Formula & Space group & Case & Functional & Remark & Result \\
\hline
a CuInP2S6-type monolayer of CuSbP2S6 & - & relaxed from a polar start, dipole pointing up & DFT-PBEsol & not checked against measurements; another form is lower than the polar one & valence band maximum relative to the vacuum above -5.598 eV; conduction band minimum relative to the vacuum above -3.881 eV \\
(100) HfF$_4$ & - & reaction Hf(SCH3)3* + F* + CH3SH(g) → Hf(SCH3)4* + HF(g) at a top Hf atom (originally bonded to 6 F), 1.52 nm² cell & r2SCAN+rVV10 & not checked against measurements; a state may be metastable & reaction energy of the ligand's uptake 1.14 eV \\
hydroxylated monoclinic ZrO2(-111), with 4.5 bridging OH per nm² & - & C atom (bonded to 2 H, C and Ga; C-C 1.53 Å, C-Ga 1.98 Å; one of 2 alike) of intact adsorbed GaEt3, coverage 0.75 per nm² & PBEsol ΔSCF on r2SCAN+rVV10 geometries & not checked against measurements; a bond of the surface opens & core-level C 1s binding-energy shift (relative to C bonded to 2 H, C and Ga in gaseous GaEt3) -1.47 eV \\
hafnium oxide & Pca2$_1$, no. 29 & substitutional Ta impurity at the Hf site complexed with a substitutional N impurity at the O site, charge +1, at a 3-fold site of O, C1 symmetry, atom: the defect's N, with 1 Ta, 2 Hf and 4 O as neighbours & PBEsol at r2SCAN's lattice & - & single-atom (Einstein) wavenumber (stiffest axis, with all other atoms held) 673 cm-1 \\
SiO$_2$/Si(001) system with nitrogen incorporation & - & O atom (bonded to 2 Si at 1.59 to 1.71 Å with an angle of 144°; 3.0 Å from the defect's centre; 1.6 Å into the amorphous SiO2 from the interface) at a regular Si-Si bond with added N (charge -1; 1.0 Å into the Si from the interface) in a stack & r2SCAN ΔSCF on HSE06 geometries & atoms' shifts narrowly missed their lab check; one small model of the interface & core-level O 1s binding-energy shift (relative to the mean line inside the amorphous SiO2 without the defect) -1.82 eV \\
(111)A-oriented InP with a clean 2×2 surface & - & reaction Zn(CH3)2(g) → ZnCH3* + CH3* (dissociative adsorption; ZnCH3 goes to the P atom and CH3 to the In atom) at two bonded surface atoms (bare In and bare P), 1.80 nm² cell & transition-state theory on ωB97M-V//r2SCAN+rVV10 & r2SCAN+rVV10 missed its lab check on barriers & log10 of the rate of crossing the barrier in s⁻¹ (from the gas at 1 Torr, per free site, 400 °C) 4.2; log10 of the rate of crossing the barrier in s⁻¹ (from the gas at 1 Torr, per free site, 550 °C) 3.8; log10 of the rate of crossing the barrier in s⁻¹ (from the gas at 1 Torr, per free site, 700 °C) 3.5; log10 of the rate constant of crossing the barrier in s⁻¹ (from the adsorbed state, 400 °C) 11.3; log10 of the rate constant of crossing the barrier in s⁻¹ (from the adsorbed state, 550 °C) 11.5; log10 of the rate constant of crossing the barrier in s⁻¹ (from the adsorbed state, 700 °C) 11.6 \\
an N vacancy near the interface of SiO2 on the polar faces of GaN & - & 3.2 Å into the GaN from interface 2, the N face, (000-1), of GaN against SiO2, at a site bonded to 4 Ga, Fermi level at the VBM of GaN, against N2 molecules & DFT-r2SCAN & one site in one model; not checked against measurements & formation energy (charge +1) 1.58 eV; formation energy (charge 0) 3.95 eV; formation energy (charge -1) 6.28 eV \\
Al at the coincidence-site interface joining Ru(0001) to TiN(001) & - & one solute atom per 1.01 nm², matched at 16:11 surface cells, rotated by 4.3°, TiN strained by 3.1% and -0.2% & DFT-PBEsol & the same calculation in r2SCAN missed its lab check; an idealized interface, with no sites tried inside the TiN & Rice-Wang change in the work of separation per solute atom (negative if embrittling) (solute on the Ru fracture surface) -0.49 eV \\
Ru(CO)4 adsorbed on Al-terminated RuAl(100) precovered with 14.9 Al per nm² & - & 1.07 nm² cell & rev-vdW-DF2 & this method missed its lab check on clean surfaces; the layer is metastable & adsorption energy (negative if bound) -3.19 eV \\
diamond cubic Si & Fd-3m & interstitial Cl, charge 0, spin 1/2, about C2 symmetry, nucleus: Si with 4 Si at 2.35 to 2.36 Å, 4.46 Å from the atom with the most spin, mean of 2 alike & PBEsol on HSE06 geometries & the cell is far too small for this state; sensitive to the k-mesh; rough, as it's sensitive to the k-mesh; the isotropic part lacks core polarization & isotropic ²⁹Si hyperfine coupling a -14.8 MHz; axial ²⁹Si hyperfine coupling b (A∥ = a + 2b) -0.30 MHz \\
a-InGaZnO (In:Ga:Zn = 2:3:1) & - & O atom (bonded to 1 In and 2 Ga; to 1 In, 2 Ga and 1 Zn without the defect; 3.34 Å from the defect) at interstitial H (charge -1; as a hydroxyl; nearest metals In at 2.6 Å, In at 2.7 Å, In at 2.7 Å, In at 2.8 Å and In at 2.9 Å) & HSE06 on r2SCAN geometries & such values missed their lab check; a learned potential made the glass; it may ionize in a larger cell; metals trap two of the electrons, and in HSE06 such forms are almost never as stable as charge +1; includes a lasting rearrangement of the glass & quadrupole coupling C_Q of ¹⁷O 5.16 MHz \\
SiO$_2$ on the (110) surface of Si$_{0.75}$Ge$_{0.25}$ constrained in plane to the silicon lattice & - & Si atom (bonded to 1 H at 1.51 Å, 1 O at 1.72 Å and 3 Si at 2.36 to 2.45 Å; bonded to the added H; 0.4 Å into the Si0.75Ge0.25 from the interface) at interstitial H (charge -1; 0.1 Å into the Si0.75Ge0.25 from the interface) in a stack & PBEsol ΔSCF on HSE06 geometries & atoms' shifts narrowly missed their lab check; one small model of the interface; the frozen core made Si's shifts 12% too large in test molecules & core-level Si 2p binding-energy shift (relative to the mean line inside the Si0.75Ge0.25 without the defect) -0.08 eV; initial-state part of the Si 2p shift (relative to the mean line inside the Si0.75Ge0.25 without the defect) -0.48 eV; final-state (screening) part of the Si 2p shift (relative to the mean line inside the Si0.75Ge0.25 without the defect) 0.40 eV \\
Ge(111) with every atop Ge site capped by one H atom & - & ordered monolayer of the alkyne C14H26 (Ge-H* + R-C≡CH → Ge-CH=CHR*, R = dodecyl) & r2SCAN+rVV10 on rev-vdW-DF2 geometries & this kind of calculation missed its lab check & packing density with the lowest energy per molecule (out of 3.61 and 4.81) 4.81 molecules/nm² \\
cubic gallium phosphide & - & interstitial H complexed with a substitutional S impurity at the P site, charge 0, C3v symmetry, local vibrational mode: the highest of 3 found about its light atoms, mainly a stretch of Ga-H & DFT-r2SCAN & - & share of the mode's kinetic energy (on the defect's H) 0.99; angle of the motion from a ⟨111⟩ direction (for the defect's H) 0 degrees \\
a-InGaZnO (In:Ga:Zn = 5:1:3) & - & O atom (bonded to 1 In, 1 Ga and 2 Zn; 3.00 Å from the defect) at an O vacancy holding one H (charge -1; as H on metal; the missing O was bonded to 3 In and 1 Zn; nearest metals In at 1.6 Å, In at 2.0 Å, Zn at 2.1 Å, In at 2.7 Å and In at 3.4 Å) & HSE06 on r2SCAN geometries & such values missed their lab check; a learned potential made the glass; it may ionize in a larger cell; metals trap two of the electrons, and in HSE06 such forms are almost never as stable as charge +1 & quadrupole coupling C_Q of ¹⁷O -2.43 MHz \\
clean Co(0001) single-crystal surface & - & ordered monolayer of the thiol C18H38S (R-SH → RS* + ½ H2, R = octadecyl), 4.76 molecules per nm², 1 per cell & rev-vdW-DF2 & not checked against measurements; uncertain by about 0.2 μB & change in the ferromagnetic slab's spin moment on coating -0.7 μB per molecule \\
ordered Hf$_{0.5}$Zr$_{0.5}$O$_2$ & Pc, no. 7 & substitutional Sr impurity at the Hf site complexed with a substitutional F impurity at the O site, polar orthorhombic phase, Hf and Zr in alternate (001) planes, charge -1, on the O site with 2 Hf at 2.04 to 2.13 Å and 1 Zr at 2.17 Å, atom: Sr with 1 F at 2.26 Å and 7 O at 2.31 to 3.08 Å, part of the defect & r2SCAN ΔSCF & such values missed their lab check, which had only other elements & core-level Sr 3d binding-energy shift (relative to Sr on Hf's site at charge -2) 0.43 eV; initial-state part of the Sr 3d shift (relative to Sr on Hf's site at charge -2) 0.38 eV; final-state (screening) part of the Sr 3d shift (relative to Sr on Hf's site at charge -2) 0.05 eV \\
amorphous In-Ga-Zn oxide (In:Ga:Zn = 4:1:1) & - & H atom (of a hydroxyl; nearest O at 0.991 and 1.77 Å; its O has Ga at 2.05 Å (which has 6 O), In at 2.26 Å (5 O), In at 2.34 Å (6 O)) at interstitial H (charge +1; as a hydroxyl; nearest metals Ga at 2.7 Å, In at 2.7 Å, In at 2.8 Å, In at 2.9 Å and In at 3.0 Å) & DFT-r2SCAN & such values missed their lab check, which had only other elements; a learned potential made the glass; includes a lasting rearrangement of the glass & quadrupole coupling C_Q of ²H 0.219 MHz; field-gradient asymmetry η 0.05 \\
4H-silicon carbide & - & substitutional vanadium impurity at the Si site complexed with a substitutional F impurity at the C site, 4H polytype, charge +2, spin 1, on the hexagonal site of C and the quasi-cubic site of Si, about C1 symmetry, nucleus: F with 1 Si at 1.86 Å and 1 V at 2.06 Å, part of the defect, 2.06 Å from the atom with the most spin & DFT-HSE06 & - & net spin on the atom (in its Voronoi cell) 0.048 electrons; net p spin on the atom (in its PAW sphere) 0.004 electrons \\
boron nitride & F-43m, no. 216 & interstitial H complexed with a substitutional Mg impurity at the B site, charge -2, Cs symmetry, atom: the defect's H, with 1 B and 1 Mg as neighbours & DFT-r2SCAN & - & bond angle B-H-Mg 110 degrees \\
hydroxylated anatase TiO$_2$(001) at a terminal OH coverage of 4.7 nm⁻² & - & C atom (in C4H10AlO; bonded to H, O and 2 C) of the adsorbed product of the step O-H* + AlMe2(OiPr) → O-AlMe(OiPr)* + CH4, coverage 0.78 per nm² & PBEsol ΔSCF on r2SCAN+rVV10 geometries & its lab check passed, but had no case like this; the real surface's full reconstruction is left out; the product may have lower forms & core-level C 1s binding energy (from the vacuum level of the adsorbate-free surface, calibrated to one measured line) 291.67 eV \\
uncovered (110) face of tantalum & - & surface Ta atom (bonded to H and 10 Ta; level with the adsorbate-free surface's top heavy atom; one of 4 alike) beside reacted B2H6 (split into 2 × BH2 (on Ta) and 2 × H (on Ta)), coverage 0.81 per nm² & r2SCAN ΔSCF on r2SCAN+rVV10 geometries & its lab check passed, but had no case like this; other products may be lower & core-level Ta 4f7/2 binding energy (from the Fermi level, calibrated to one measured line) 22.02 eV; core-level Ta 4f7/2 binding-energy shift (relative to the substrate's own line) 0.45 eV; initial-state part of the Ta 4f7/2 shift (relative to the substrate's own line) 0.56 eV; final-state (screening) part of the Ta 4f7/2 shift (relative to the substrate's own line) -0.11 eV \\
amorphous indium zinc oxide with an atomic In:Zn ratio of 1:3 & - & In atom (bonded to 6 O; 3.52 Å from the defect) at interstitial H (charge -1; as H on metal; nearest metals Zn at 1.6 Å, In at 1.9 Å, Zn at 2.7 Å, Zn at 3.0 Å and Zn at 3.1 Å) & DFT-r2SCAN & not checked against measurements; a learned potential made the glass; usually not the lowest form at this charge; without the cell's charged background, about 0.2 eV higher per unit of positive charge; with the core hole its sign may differ & initial-state In 1s binding-energy shift (relative to its element's mean in the defect-free film) 0.03 eV; initial-state In 1s binding-energy shift (relative to the same atom without the defect) 0.04 eV \\
amorphous In2O3 & - & O atom (bonded to 4 In at 2.12 to 2.25 Å), defect-free, quenched sample 6 & LAK on r2SCAN geometries & such values missed their lab check; a learned potential made the glass & quadrupole coupling C_Q of ¹⁷O -2.16 MHz \\
clean MgO(100) surface & - & C atom (bonded to 2 H, C and Al; one of 3 alike) of intact adsorbed AlEt3, coverage 0.71 per nm² & r2SCAN+rVV10 & - & bond length C-H 1.10 Å; bond length C-C 1.54 Å; bond length C-Al 2.01 Å; height above the adsorbate-free surface's top heavy atom 2.7 Å \\
a-HfO$_2$/a-In$_2$O$_3$ interface with a nearby oxygen vacancy & - & 4.1 Å into the amorphous HfO2 from interface 1, at a site bonded to 4 Hf & DFT-HSE06 & one site in one model & net spin moment (charge state 0) 0.00 μB; shortest distance across the vacancy, Hf-Hf (charge state 0) 3.19 Å \\
α-Al2O3 & R-3c & Si on Al's site next to Y on Al's site, charge -1, atom: Si with 3 O at 1.76 Å, part of the defect & r2SCAN ΔSCF & such values missed their lab check; the frozen core may make Si's shifts 10 to 20% too large & core-level Si 2p binding-energy shift (relative to Si on Al's site at charge +1) -3.90 eV; initial-state part of the Si 2p shift (relative to Si on Al's site at charge +1) -3.82 eV; final-state (screening) part of the Si 2p shift (relative to Si on Al's site at charge +1) -0.08 eV \\
amorphous indium zinc oxide with an atomic In:Zn ratio of 1:2 & - & O atom (of a hydroxyl; neighbours Zn at 1.92 Å (which has 4 O), In at 2.14 Å (4 O); H at 0.984 Å; 0.98 Å from the defect) at interstitial H (charge -1; as a hydroxyl; nearest metals Zn at 2.4 Å, Zn at 2.4 Å, In at 2.6 Å, In at 2.7 Å and Zn at 2.7 Å) & HSE06 on r2SCAN geometries & such values missed their lab check; a learned potential made the glass; it may ionize in a larger cell; metals trap two of the electrons, and in HSE06 such forms are almost never as stable as charge +1; includes a lasting rearrangement of the glass; the sign means little, as η is near 1 & quadrupole coupling C_Q of ¹⁷O -5.31 MHz; field-gradient asymmetry η 0.92 \\
cubic yttrium oxide & - & substitutional Ge impurity at the Y site complexed with a substitutional Ca impurity at the Y site, charge +2, spin 1, on the Y site with 6 O at a mean 2.28 Å and the Y site with 6 O at a mean 2.28 Å, about C1 symmetry, nucleus: Ca with 6 O at 2.30 to 2.68 Å, part of the defect, 2.38 Å from the atom with the most spin & DD-PBE0 on HSE06 geometries & the isotropic part lacks core polarization & isotropic ⁴³Ca hyperfine coupling a 1.35 MHz; axial ⁴³Ca hyperfine coupling b (A∥ = a + 2b) -0.04 MHz \\
SiH$_2$I$_2$ on Si-terminated tetragonal WSi$_2$(112) in the presence of preadsorbed bromine (6.4 × 10¹⁴ atoms/cm²) & - & 1.24 nm² cell & rev-vdW-DF2 & the surface itself rearranges; the layer has a lower arrangement that the search missed & I-Si bond length within the adsorbate 2.46 Å; longest Si-H bond length within the adsorbate 1.49 Å \\
added Co atom in a-Zn$_2$SiO$_4$ & - & mean over cells' lowest sites & r2SCAN+rVV10 on r2SCAN geometries & not checked against measurements; a learned potential made the glass; charge or spin leaves the guest in some cells & transition level above valence band (+2/0) 2.25 eV \\
InGaZnO$_4$ (amorphous, surface OH: 6.9 nm⁻²) & - & band of the O-H stretch of OH bonded to Ga (one mode per cell) at the reacting site before the step O-H* + WF6 → O-WF5* + HF, 1.2 nm² cell & DFT-PBEsol & one small patch, and a learned potential made the glass & mean length of the stretching bonds 0.971 Å \\